First-principles data

Formula & Space group & Method & Computed bandgap [eV] \\
\hline
half-Heusler NaMgP & No. 216 & TASK & 2.8 \\
CsAl$_3$Te$_5$ & No. 14 & HSE06 hybrid DFT & 2.7 \\
AlTa$_3$O$_6$ & No. 193 & r2SCAN meta-GGA & 1.2 \\
CsReO4 & R3 & PBE0 & 7.0 \\
InGa$_2$Se$_3$S & No. 9 & TASK & 2.9 \\
ScGa$_3$H & No. 221 & r2SCAN meta-GGA & 0.0 \\
Ta7W & Pm-3 & r2SCAN meta-GGA & 0.0 \\
Y$_4$Al$_4$O$_{11}$ & No. 1 & DD-RSH-CAM with spin-orbit coupling & 3.4 \\